Computed values

KNa2PO4 (No. 121), on the lattice of KNa2AsO4 by PBEsol => theoretical Eg 3.88 eV
sodium palladium hydride Na2PdH6 (No. 225), +3% uniaxial strain along [001], other dimensions held by PBEsol => theoretical Eg 2.69 eV